Computed values

formula	symmetry	functional	Sn–Se nearest-neighbor distance [Å]	Cs–Se nearest-neighbor distance [Å]
Cs2Sn3Se7	No. 15	r2SCAN+rVV10	2.53	3.63